First-principles data

We ran rev-vdW-DF2//r2SCAN+rVV10 on the reaction H* + H* → H2(g) (recombinative desorption) at the two atoms of one dimer (Si-H and Si-H) on H-terminated Si(001)-(2×1) with one Sb atom in the nearest equivalent surface site not bonded to the reaction site (no H on Sb, 2.36 nm² cell) (remark: r2SCAN+rVV10 missed its lab check on barriers) and found that its forward activation energy is 2.51 eV and its reverse barrier from the adsorbed products is 0.61 eV.